{"formula": "m-ZrO₂", "xc": "r2SCAN+rVV10//rev-vdW-DF2", "remark": "not checked against measurements", "harmonic enthalpy of formation at 298 K (from solid Zr and O2 gas at 1 bar) [eV/atom]": -3.800}
{"formula": "the aqueous cleavage of the Si-Si bond of Si(SiH3)(OH)F-SiH3 (a cluster model of silicon) by HF2⁻", "case": "3 further explicit waters, etchant at 1 mol/L, associative path", "xc": "ωB97M-V/SMD//B3LYP-D4", "remark": "this method missed its lab check", "electronic energy of the product complex relative to the separated reactants [kJ/mol]": -193.9}
{"formula": "interfacial C in the Ir(111)/N-TiN(111) coincidence interface (N-terminated TiN)", "case": "lowest-energy interstitial site, 1 solute per 1.02 nm², 16:13 surface-cell coincidence, twist 13.9°, TiN strain 0.8% and 0.8%", "xc": "r²SCAN", "remark": "not checked against measurements; an idealized interface, with no sites tried inside the TiN", "segregation energy from an interstitial site in bulk Ir (negative if bound) [eV]": -1.54}
{"formula": "Si₃Ge in the P-4m2 structure with phosphorus substituting for 4.17% of the silicon (1.5×10²¹ dopant atoms per cm³)", "case": "ordered alloy, periodic array of neutral dopants, site beside 4 Si, at the undoped r2SCAN lattice, site symmetry -42m, no spin-orbit coupling", "xc": "r²SCAN", "remark": "the same calculation in HSE06 missed its lab check; another form is close in energy, and other methods may prefer it", "calculated change in the band gap on doping (between the host-like band edges) [eV]": 0.057}
{"formula": "aqueous Ge–H oxidation of germanium, modeled as a GeH(GeH₃)₂-H cluster, with H₂SO₅ as the oxidant", "case": "extra explicit H2O: 3, etchant: 1 M and preassociated, oxidation: single-step", "xc": "ωB97M-V/SMD//B3LYP-D4", "remark": "this method missed its lab check; B3LYP-D4 and ωB97M-V disagree, so the saddle may be misplaced; probably too high, as this functional overestimates saddles with a long O-O bond; ωB97M-V's barriers for Ge and SiGe are far above those from measured etch rates", "Gibbs energy barrier at 25 °C (largest rise from the reactants or any minimum reached first) [kJ/mol]": 123.0, "log10 of the Eyring rate per bond in s⁻¹ (25 °C, 1 mol/L of preassociated etchant)": -8.8}
{"formula": "methylated amorphous SiO2 (a model of SiOCH), with 2.8 Si-CH3 and 1.4 OH per nm²", "case": "N,N-dimethylaniline adsorbed, 1.45 nm² cell", "xc": "transition-state theory on r2SCAN+rVV10", "remark": "not checked against measurements; one patch of a glass that a learned potential made; the slab may have a lower form", "Arrhenius activation energy of molecular desorption (250 °C) [eV]": 0.79, "log10 of the prefactor of molecular desorption in s⁻¹ (250 °C)": 18.3, "log10 of the rate constant of molecular desorption in s⁻¹ (150 °C)": 8.9, "log10 of the rate constant of molecular desorption in s⁻¹ (250 °C)": 10.7, "log10 of the rate constant of molecular desorption in s⁻¹ (350 °C)": 11.9, "log10 of the rate constant of molecular desorption in s⁻¹ (450 °C)": 12.8}
{"formula": "P42/mnm SnO₂ containing 8.6×10²⁰ Ge atoms/cm³ in place of 3.12% of the Sn atoms", "case": "without spin-orbit coupling, periodic arrangement of neutral dopant atoms, undoped bulk r2SCAN cell dimensions", "xc": "TASK on r2SCAN geometries", "remark": "not checked against measurements", "number of free carriers per dopant in the host's bands": 0.00}
{"formula": "amorphous 4:1:1 indium-gallium-zinc oxide", "case": "O atom (neighbours In at 2.06 Å (which has 5 O), In at 2.11 Å (5 O), In at 2.12 Å (5 O); 2.57 Å from the defect) at an O vacancy holding one H (charge +1; as H on metal; the missing O was bonded to 2 In and 2 Ga; nearest metals Ga at 1.8 Å, Ga at 2.0 Å, In at 2.3 Å, In at 2.4 Å and Ga at 3.4 Å)", "xc": "HSE06 ΔSCF on r2SCAN geometries", "remark": "not checked against measurements; a learned potential made the glass; without the cell's charged background, about 0.2 eV higher per unit of positive charge", "core-level O 1s binding-energy shift (relative to its element's mean in the defect-free film) [eV]": 0.13}